BiSbS3 (space group R3m) by r2SCAN+rVV10 => theoretical band-gap energy 0.77 eV
Rb2ZnSb2Te5 (space group Pnnm) by HSEsol => theoretical band-gap energy 1.03 eV
ScNb3C3 (space group P42/mnm) by r²SCAN => theoretical band-gap energy 0.00 eV
SrY2ZnO5 (space group P63/mmc) by r²SCAN => theoretical band-gap energy 2.18 eV
CaLuAgTe3 (space group Pnma) by an optimally tuned hybrid with spin-orbit coupling => theoretical band-gap energy 1.49 eV
Al2Te2S (space group Cmc21) by r2SCAN+rVV10 => theoretical band-gap energy 2.64 eV
Be2C (diberyllium carbide) (space group P63mc) by r2SCANh => theoretical band-gap energy 1.77 eV
KTeF5 (potassium pentafluorotellurate(IV)) (space group Pbcm) by HSE => theoretical band-gap energy 6.88 eV
C5N4 (space group R3c) by HSE => theoretical band-gap energy 7.36 eV
TlTeF5 (space group Pnma) by HSE => theoretical band-gap energy 5.78 eV
Cu3As (space group C2/m), no spin by r2SCAN+rVV10 => theoretical band-gap energy 0.00 eV
BiNi2TiO6 (space group R3) by r2SCAN+U+rVV10 => theoretical band-gap energy 0.13 eV
InAlF4 (space group P4/mbm) by HSE => theoretical band-gap energy 3.72 eV
ZrAs2O5 (space group P21/c) by r2SCAN+rVV10 => theoretical band-gap energy 2.45 eV
Ba4Ta2O9 (space group Pnma), NSP calculation by r²SCAN => theoretical band-gap energy 2.94 eV
perovskite InCrO3 by HSE => theoretical band-gap energy 3.06 eV
AlRuO4 (space group I41md) by HSE => theoretical band-gap energy 1.46 eV
Mg2Fe2Se5 (space group C2/m) by r²SCAN => theoretical band-gap energy 0.21 eV
Ru2Ag3As5 (space group P-1) by r2SCAN+rVV10 => theoretical band-gap energy 0.00 eV
Hf3Ni4Bi4 (space group I-42m) by HSE => theoretical band-gap energy 0.56 eV
KCrSe2 (space group R-3m) by HSE => theoretical band-gap energy 1.63 eV
La2I2Br (space group C2/m) by HSE => theoretical band-gap energy 0.63 eV
Ca3Mo2O7 (space group Cc) by r2SCAN+U => theoretical band-gap energy 1.48 eV
ScIn5O4 (space group P4/nmm) by r²SCAN => theoretical band-gap energy 0.00 eV